First-principles data

ScFe2 (space group Fd-3m) by DFT (r2SCAN) => density 5.97 g/cc, E_hull (compound itself excluded from the hull) -76 meV per atom, crystal binding energy relative to isolated atoms 4.62 eV per atom, total density of states (TDOS) at E_F 0.63 per eV per atom
cubic ZrSrO3 (space group Pm-3m) by DFT (r2SCAN) => density 5.29 g/cc, E_hull (compound itself excluded from the hull) 40 meV per atom; vs lab value: density 5.48 g/cm³ (cubic perovskite, pycnometry)
rhombohedral CuNa2SbBr6 (space group R3) by r²SCAN+rVV10 => density 4.06 g/cc, E_hull (compound itself excluded from the hull) 31 meV per atom, crystal binding energy relative to isolated atoms 2.83 eV per atom
MgSc2S4 (space group Fd-3m) by DFT (r2SCAN) => density 2.66 g/cc, E_hull (compound itself excluded from the hull) -14 meV per atom, crystal binding energy relative to isolated atoms 5.15 eV per atom
tetragonal InCsF4 (space group P4/mmm) by DFT (r2SCAN) => density 4.55 g/cc, E_hull (compound itself excluded from the hull) 20 meV per atom, crystal binding energy relative to isolated atoms 4.02 eV per atom
tetragonal BaNH (space group P4/nmm) by r²SCAN+rVV10 => density 5.51 g/cc, E_hull (compound itself excluded from the hull) 114 meV per atom, crystal binding energy relative to isolated atoms 3.79 eV per atom
hexagonal GaSrGe (space group P-6m2) by DFT (r2SCAN) => density 5.10 g/cc, crystal binding energy relative to isolated atoms 3.47 eV per atom, total density of states (TDOS) at E_F 0.291 per eV per atom
LaAu2 (space group I4/mmm) by r²SCAN+rVV10 => density 12.59 g/cc, E_hull (compound itself excluded from the hull) 47 meV per atom, crystal binding energy relative to isolated atoms 4.76 eV per atom, total density of states (TDOS) at E_F 0.49 per eV per atom
SrCaTl16 (space group P4/mmm) by DFT (r2SCAN) => density 10.57 g/cc, E_hull (compound itself excluded from the hull) 24 meV per atom, crystal binding energy relative to isolated atoms 2.18 eV per atom, total density of states (TDOS) at E_F 0.48 per eV per atom
tetragonal AgRbF3 (space group I4/mcm) by DFT (r2SCAN) => density 5.03 g/cc, E_hull (compound itself excluded from the hull) -32 meV per atom, crystal binding energy relative to isolated atoms 3.32 eV per atom, total density of states (TDOS) at E_F 0.22 per eV per atom
orthorhombic Tc2ScY2Si3 (space group Cmcm) by DFT (r2SCAN) => density 5.50 g/cc, crystal binding energy relative to isolated atoms 5.60 eV per atom, total density of states (TDOS) at E_F 0.802 per eV per atom
BaTb2CoO5 (space group Immm) by DFT (r2SCAN) => density 7.90 g/cc, E_hull (compound itself excluded from the hull) -11 meV per atom
rhombohedral As8O13 (space group R3m) by DFT (r2SCAN) => density 3.78 g/cc, E_hull (compound itself excluded from the hull) 16 meV per atom, crystal binding energy relative to isolated atoms 4.09 eV per atom
ThReAl (space group Imma) by r²SCAN+rVV10 => density 12.47 g/cc, E_hull (compound itself excluded from the hull) 30 meV per atom, crystal binding energy relative to isolated atoms 6.32 eV per atom, total density of states (TDOS) at E_F 0.74 per eV per atom
orthorhombic RbGeSiH (space group Pmn2_1) by DFT (r2SCAN) => density 3.41 g/cc, E_hull (compound itself excluded from the hull) 38 meV per atom, crystal binding energy relative to isolated atoms 3.06 eV per atom
AcPtBi (space group P63mc) by DFT (r2SCAN) => density 12.16 g/cc, E_hull (compound itself excluded from the hull) -6 meV per atom, crystal binding energy relative to isolated atoms 4.90 eV per atom, total density of states (TDOS) at E_F 0.15 per eV per atom
IrO3 (space group Cmcm) by HSE06+D3 => density 8.19 g/cc
cubic Tc3Sb4As3 (space group Im-3m) by DFT (r2SCAN) => density 8.52 g/cc, E_hull (compound itself excluded from the hull) 104 meV per atom, crystal binding energy relative to isolated atoms 3.85 eV per atom, total density of states (TDOS) at E_F 0.49 per eV per atom
orthorhombic Hf3Ac2O9 (space group Imm2) by DFT (r2SCAN) => density 9.06 g/cc, crystal binding energy relative to isolated atoms 7.44 eV per atom
hexagonal BeCaC (space group P6_3/mmc) by DFT (r2SCAN) => density 2.74 g/cc, E_hull (compound itself excluded from the hull) 221 meV per atom, crystal binding energy relative to isolated atoms 4.50 eV per atom
hexagonal ReMo4P5 (space group P-6m2) by DFT (r2SCAN) => density 8.39 g/cc, E_hull (compound itself excluded from the hull) 37 meV per atom, crystal binding energy relative to isolated atoms 5.29 eV per atom, total density of states (TDOS) at E_F 0.35 per eV per atom
cubic PbCs2Cl6 (space group Fm-3m) by r²SCAN+rVV10 => density 4.09 g/cc, E_hull (compound itself excluded from the hull) -67 meV per atom, crystal binding energy relative to isolated atoms 3.08 eV per atom
CaBe3Zn (space group I4mm) by DFT (r2SCAN) => density 3.00 g/cc, E_hull (compound itself excluded from the hull) 307 meV per atom, crystal binding energy relative to isolated atoms 2.85 eV per atom, total density of states (TDOS) at E_F 0.44 per eV per atom
cubic PdRhLiGe (space group F-43m) by DFT (r2SCAN) => density 9.20 g/cc, E_hull (compound itself excluded from the hull) 9 meV per atom, crystal binding energy relative to isolated atoms 4.37 eV per atom, total density of states (TDOS) at E_F 0.38 per eV per atom
monoclinic GaCa2SbO6 (space group P2_1/c) by DFT (r2SCAN) => density 5.33 g/cc, E_hull (compound itself excluded from the hull) -2 meV per atom, crystal binding energy relative to isolated atoms 5.15 eV per atom
CsGa2H7 (space group R-3) by r²SCAN+rVV10 => density 2.69 g/cc, E_hull (compound itself excluded from the hull) 75 meV per atom, crystal binding energy relative to isolated atoms 2.42 eV per atom
ScRh3B2 (space group P-62m) by DFT (PBEsol) => density 8.40 g/cc, total density of states (TDOS) at E_F 0.40 per eV per atom
orthorhombic Ga5Au6Ca3 (space group Immm) by DFT (r2SCAN) => density 9.99 g/cc, E_hull (compound itself excluded from the hull) 20 meV per atom, crystal binding energy relative to isolated atoms 3.53 eV per atom, total density of states (TDOS) at E_F 0.33 per eV per atom
monoclinic Na2GeSeCl2 (space group P2_1/m) by r²SCAN+rVV10 => density 3.29 g/cc, E_hull (compound itself excluded from the hull) 37 meV per atom, crystal binding energy relative to isolated atoms 3.42 eV per atom
Na11Hg2Cd2 (space group P-3m1) by DFT (r2SCAN) => density 3.47 g/cc, E_hull (compound itself excluded from the hull) 26 meV per atom, crystal binding energy relative to isolated atoms 1.08 eV per atom, total density of states (TDOS) at E_F 0.43 per eV per atom
orthorhombic Dy2O2Te (space group Pnma), ISPIN = 1 by DFT (r2SCAN) => density 7.96 g/cc
Zr2Nb5Zn (space group P4mm) by DFT (r2SCAN) => density 7.90 g/cc, E_hull (compound itself excluded from the hull) 53 meV per atom, total density of states (TDOS) at E_F 1.13 per eV per atom